Simulation summary

hybrid DFT (HSE06) predicts that ordered AlP₀.₅As₀.₃₇₅Sb₀.₁₂₅ [P3m1] has a calculated band gap of 0.99 eV.